Simulation summary

In2B2As3Sb (space group Cm), neutral In vacancy (next to 2 As and 2 Sb), 48-atom cell
functional: HSE06
mean density of states in a window of roughly ±0.4 eV centred on EF: 0.042 states/eV per atom

orthorhombic TaIr (space group Pmma), substitutional vanadium on the Ir site (site 2 of 2), 8.33% V
functional: PBEsol
mean density of states in a window of roughly ±0.4 eV centred on EF: 0.763 states/eV per atom

infinite-layer CaCuO2
functional: optB88-vdW
mean density of states in a window of roughly ±0.4 eV centred on EF: 0.172 states/eV per atom

tetragonal Zr3Nb3C2N4 (space group P4mm), neutral Nb vacancy (site 2 of 3), 48-atom cell
functional: r²SCAN
mean density of states in a window of roughly ±0.4 eV centred on EF: 0.291 states/eV per atom

SrAg5Al7 (space group Imm2)
functional: r2SCAN+SOC
mean density of states in a window of roughly ±0.4 eV centred on EF: 0.234 states/eV per atom

monoclinic W3VS5Se3 (space group Pm)
functional: optPBE-vdW
mean density of states in a window of roughly ±0.4 eV centred on EF: 0.298 states/eV per atom

tetragonal FeCo14Ge (space group P4/mmm)
functional: r²SCAN
mean density of states in a window of roughly ±0.4 eV centred on EF: 0.762 states/eV per atom
DOS spin polarization near EF: -63.68 %
maximum local spin moment: 2.963 μB

TiV2Co9 (space group P4/mmm)
functional: PBEsol
mean density of states in a window of roughly ±0.4 eV centred on EF: 1.127 states/eV per atom

tetragonal Nb14ZnSn (space group P4/mmm), neutral Nb vacancy (site 3 of 5), 32-atom cell
functional: PBEsol
mean density of states in a window of roughly ±0.4 eV centred on EF: 0.953 states/eV per atom

AgBi3Te4 (space group I4/mmm)
functional: r2SCAN+D3(BJ)-ATM
mean density of states in a window of roughly ±0.4 eV centred on EF: 0.478 states/eV per atom

orthorhombic TiTaNb6 (space group Amm2)
functional: PBEsol
mean density of states in a window of roughly ±0.4 eV centred on EF: 1.418 states/eV per atom

cubic BaPdSn (space group P213), neutral interstitial H, 24-atom cell
functional: BLYP
mean density of states in a window of roughly ±0.4 eV centred on EF: 0.410 states/eV per atom